First-principles data

clean ($\bar{1}$11)-oriented monoclinic HfO$_{2}$ surface, surface Hf atom (bonded to 6 O, and to N of the adsorbate; 0.8 Å below the adsorbate-free surface's top heavy atom; one of 2 alike) beside intact adsorbed Ta(NMe2)5, coverage 0.76 per nm² | HSE06 ΔSCF on r2SCAN+rVV10 geometries (remark: its lab check passed, but had no case like this; partly dissociated, with a bond stretched by over 18%; less sure for a transition metal in a compound) | core-level Hf 4f7/2 binding-energy shift (relative to the substrate's own line): -0.10 eV